DFT results

[Meep, on r2SCAN] Rh2As [Fm-3m]: extinction ratio of the wire grid at 193 nm = 12.1 dB, optical transmission through the wire-grid polarizer (WGP) at 193 nm = 24 %
[Meep, on r2SCAN] CrFe11Si4 [No. 166]: extinction ratio of the wire grid at 193 nm = 26.0 dB, optical transmission through the wire-grid polarizer (WGP) at 193 nm = 28 %
[Meep, on r2SCAN+U with the gap of HSE06] Mn3Nb6O11 [P-3m1]: extinction ratio of the wire grid at 193 nm = 29.9 dB, optical transmission through the wire-grid polarizer (WGP) at 193 nm = 29 %
[Meep, on r2SCAN+rVV10] LaC [No. 139]: extinction ratio of the wire grid at 193 nm = 28.9 dB, optical transmission through the wire-grid polarizer (WGP) at 193 nm = 28 %
[Meep, on r2SCAN+D4] 1T-ZrTe2: extinction ratio of the wire grid at 193 nm = 20.9 dB, optical transmission through the wire-grid polarizer (WGP) at 193 nm = 28 %
[Meep, on r2SCAN+rVV10] Sc2SbP [P63/mmc]: extinction ratio of the wire grid at 193 nm = 21.4 dB, optical transmission through the wire-grid polarizer (WGP) at 193 nm = 29 %
[Meep, on r2SCAN] MgCuAs [P4/nmm], gap: own, wavelength: 193, period: 100, width: 30, height: 150: extinction ratio of the wire grid at 193 nm = 18.5 dB, optical transmission through the wire-grid polarizer (WGP) at 193 nm = 34 %
[Meep, on r2SCAN] Cr23C6 [No. 225]: extinction ratio of the wire grid at 193 nm = 19.5 dB, optical transmission through the wire-grid polarizer (WGP) at 193 nm = 32 %
[Meep, on r2SCAN] YMgIn [P-62m]: extinction ratio of the wire grid at 193 nm = 9.1 dB, optical transmission through the wire-grid polarizer (WGP) at 193 nm = 27 %
[Meep, on r2SCAN] Cu2Ni3Se8 [No. 166]: extinction ratio of the wire grid at 193 nm = 30.6 dB, optical transmission through the wire-grid polarizer (WGP) at 193 nm = 29 %
[Meep, on r2SCAN] Ti6Rh7Ga16 [No. 225]: extinction ratio of the wire grid at 193 nm = 23.6 dB, optical transmission through the wire-grid polarizer (WGP) at 193 nm = 31 %
[Meep, on r2SCAN with the gap of HSE06] Mg4TeSe3 [No. 31]: extinction ratio of the wire grid at 193 nm = 29.2 dB, optical transmission through the wire-grid polarizer (WGP) at 193 nm = 27 %
[Meep, on r2SCAN with the gap of HSE06] GeP4S7 [P-3m1]: extinction ratio of the wire grid at 193 nm = 15.1 dB, optical transmission through the wire-grid polarizer (WGP) at 193 nm = 29 %
[an index that was given by hand] perovskite CaTiO3 [No. 62], gap: HSE06, wavelength: 193, period: 100, width: 30, height: 150 (remark: with an index that was given by hand): extinction ratio of the wire grid at 193 nm = 37.0 dB, optical transmission through the wire-grid polarizer (WGP) at 193 nm = 27 %, film refractive index at 193 nm = 2.35, imaginary part of the film's refractive index at 193 nm = 1.05
[Meep, on r2SCAN with the gap of HSE06] CuTaO3 [C2/m]: extinction ratio of the wire grid at 193 nm = 24.6 dB, optical transmission through the wire-grid polarizer (WGP) at 193 nm = 26 %
[Meep, on r2SCAN] Cs2Au4Cd5 [No. 69]: extinction ratio of the wire grid at 193 nm = 1.8 dB, optical transmission through the wire-grid polarizer (WGP) at 193 nm = 16 %
[Meep, on r2SCAN] fcc Cu: extinction ratio of the wire grid at 193 nm = 10.0 dB, optical transmission through the wire-grid polarizer (WGP) at 193 nm = 23 %
[Meep, on r2SCAN with the gap of HSE06] GeSiTe3 [No. 2]: extinction ratio of the wire grid at 193 nm = 23.4 dB, optical transmission through the wire-grid polarizer (WGP) at 193 nm = 29 %
[Meep, on r2SCAN+U with the gap of HSE06] Na2Mn3O7 [P-1]: extinction ratio of the wire grid at 193 nm = 26.7 dB, optical transmission through the wire-grid polarizer (WGP) at 193 nm = 28 %
[Meep, on r2SCAN] Sc12Co6Al [No. 204]: extinction ratio of the wire grid at 193 nm = 10.9 dB, optical transmission through the wire-grid polarizer (WGP) at 193 nm = 26 %
[Meep, on r2SCAN+U with the gap of HSE06] ScV3O9 [No. 15]: extinction ratio of the wire grid at 193 nm = 19.5 dB, optical transmission through the wire-grid polarizer (WGP) at 193 nm = 29 %
[Meep, on r2SCAN+rVV10] Bi4InSe7 [No. 166], gap: own, wavelength: 193, period: 100, width: 30, height: 150: extinction ratio of the wire grid at 193 nm = 6.7 dB, optical transmission through the wire-grid polarizer (WGP) at 193 nm = 20 %
[Meep, on r2SCAN+rVV10] Tb3As2S [No. 12]: extinction ratio of the wire grid at 193 nm = 26.0 dB, optical transmission through the wire-grid polarizer (WGP) at 193 nm = 29 %
[Meep, on r2SCAN+rVV10] MgAg3Sn [No. 63]: extinction ratio of the wire grid at 193 nm = 6.3 dB, optical transmission through the wire-grid polarizer (WGP) at 193 nm = 20 %